Computed values

According to DFT (PBE), ZnPbS₂ [P3m1] has a crystal density of 5.181 g/cc, a mean NN distance of 2.488 Å, a lattice parameter a of 3.952 Å, a lattice parameter c of 7.977 Å and a mean bond length between the Zn site and its 4 nearest neighbours of 2.395 Å.

According to hybrid DFT (HSE06), an atomically thin sheet of WS₂ (+2.4% in-plane biaxial strain) has an E_vac − E_VBM of 6.02 eV.

According to MACE-MPA-0 (machine-learned potential), Ti4In2CN [P-3m1] (+3% uniaxial strain along [11-20], other dimensions held) has an E(ε) − E(0) of 10.19 meV per atom and a σ_uniaxial (tensile > 0) of 7.049 GPa.

According to LDA (VWN), Zn₅CdS₆ [P3m1] has a calculated direct gap E_g,dir of 1.296 eV.